Computed values

1. SrNiPdSi in #164: DFT-LDA (remark: doubtful: it includes the strain energy of another functional's geometry) ΔE relative to R3m -0.42 meV per atom
2. 2H-NbS$_2$: PET-OMAD-S (machine-learned potential) (remark: doubtful: it includes the strain energy of another functional's geometry) ΔE relative to R3m -8.12 meV per atom
3. AgBiTe$_2$ in #166, initialized in the R$\bar{3}$m phase: PET-OMAD-S (machine-learned potential) ΔE relative to R3m -178.6 meV per atom
4. BSe in P63/mmc: LAK (remark: doubtful: it includes the strain energy of another functional's geometry) ΔE relative to R3m 1468 meV per atom